{"compound": "vacancy-ordered double perovskite cesium tellurium chloride", "space_group": "Fm-3m", "method": "DFT (r2SCAN)", "ΔH_f [eV per atom]": -1.53}
{"compound": "monoclinic Bi3NaO3SICl", "space_group": "P21/m", "method": "r²SCAN+rVV10", "calculated density [g/cc]": 7.17, "formation energy ΔE_cp relative to the most competing phases [meV per atom]": 14, "cohesive energy per atom [eV per atom]": 3.62}
{"compound": "LiGaTi2N4", "space_group": "I-4", "method": "hybrid DFT (HSE06)", "computed smallest valence-to-conduction band separation at the same k-point [eV]": 3.51, "computed band-gap energy (incl. SOC) [eV]": 3.11, "calculated density [g/cc]": 4.06, "formation energy ΔE_cp relative to the most competing phases [meV per atom]": 172}
{"compound": "tetragonal ordered Sr0.75Ca0.25O2", "space_group": "P4/mmm", "method": "hybrid DFT (HSE06)", "computed electronic band gap [eV]": 4.74}